DFT results

Compound; Space group; System; Theory; Lowest plasmon energy for the most conductive or the average polarisation [eV]
PtGaGe (platinum gallium germanide); #129; wavelength: 1240, thickness: 10; r2SCAN, for the best-conducting or the mean polarisation; 16.38